Computed values

Cs2TiSb2 (space group Ibam), neutral Cs interstitial, 30-atom cell
functional: TM
cell spin magnetic moment: 1 μB
largest local magnetic moment (spin contribution): 0.492 μB

K2TlFeO4 (space group I-4), Ti substituting for Fe, 1 in 4
functional: BLYP
remark: not the ground state
cell spin magnetic moment: 14.07 μB
largest local magnetic moment (spin contribution): 3.750 μB

Ba3 Nb2 O9 Sr1 (space group P-3m1), Se_Nb center, 1 in 4
functional: r²SCAN
cell spin magnetic moment: 1 μB
largest local magnetic moment (spin contribution): 0.178 μB

GdTaO4 (space group P2/c), Hf substituting for Ta, 25% Hf
functional: PBEsol+SOC
remark: doubtful
cell spin magnetic moment: 26.82 μB
largest local magnetic moment (spin contribution): 6.729 μB
magnitude of the largest atomic orbital magnetic moment: 0.013 μB

3R-molybdenum disulfide (space group R3m), Rh_Mo center, 14.3% Rh
functional: r2SCAN+D3(BJ)
cell spin magnetic moment: 1.07 μB
largest local magnetic moment (spin contribution): 0.282 μB

germanium disulfide (GeS2) (space group Fdd2), Mn_Ge center (site 1 of 2), 1 in 12
functional: r²SCAN
cell spin magnetic moment: 3 μB
largest local magnetic moment (spin contribution): 2.922 μB

Au1 La1 O3 (space group P21/m), neutral Cu_i center, 30-atom cell
functional: r²SCAN
cell spin magnetic moment: 1 μB
largest local magnetic moment (spin contribution): 0.416 μB

B2 Lu1 O6 Sc1 (space group R-3), neutral v_Lu center, 40-atom cell
functional: r²SCAN
cell spin magnetic moment: 3 μB
largest local magnetic moment (spin contribution): 0.227 μB

Cs1 H1 O7 S2 (space group P-1), N_O center (site 7 of 7), 1 in 28
functional: GGA-PBEsol
cell spin magnetic moment: 1 μB
largest local magnetic moment (spin contribution): 0.448 μB

Ba2 La2 Ni1 O12 Te2 (space group R-3), neutral Ni_i center, 38-atom cell
functional: r2SCAN+rVV10
remark: doubtful: the moment doesn't fit the electron count, so bands are partly filled on this k-mesh
cell spin magnetic moment: 4.152 μB
largest local magnetic moment (spin contribution): 1.474 μB

K1 La1 O6 Ti2 (space group Imm2), P_O center (site 2 of 3), 1 in 24
functional: r²SCAN
cell spin magnetic moment: 1 μB
largest local magnetic moment (spin contribution): 0.472 μB

post-titanite CaGe2O5, Cu_Ge center (5-fold site), 1 in 8
functional: GGA-PBEsol
cell spin magnetic moment: 1 μB
largest local magnetic moment (spin contribution): 0.353 μB